Simulation summary

DFT (r2SCAN) predicts that RuNiAgAl₂ (I4mm) (+1.5% biaxial strain in the (001) plane) has a bulk resistivity at room temperature of 11.2 μΩ cm.
DFT (r2SCAN) predicts that rutile ruthenium oxide (+2% biaxial strain in the (110) plane) has a bulk resistivity at room temperature of 32.1 μΩ cm. Measurements on unstrained RuO2 (P42/mnm) find a resistivity of 40 μΩ cm (298 K).